DFT results

At the r2SCAN+rVV10 level, a surface Ir atom (bonded to O and 9 Ir, and to I of the adsorbate; 1.1 Å below the adsorbate-free surface's top heavy atom; one of 3 alike) beside intact adsorbed HfI4 on (111) surface of iridium with 25% of its fcc hollows occupied by oxygen in a 2×2 superstructure (adsorption density 0.98 nm⁻²) (remark: partly dissociated, with a bond stretched by over 18%; at best metastable, as a reacted form is lower; a bond of the surface opens) shows an Ir–O bond length of 2.06 angstrom, a shortest Ir–Ir bond length of 2.63 angstrom, a longest Ir–Ir bond length of 2.82 angstrom and a distance from surface Ir to the bonded I atom of the adsorbate of 2.83 angstrom.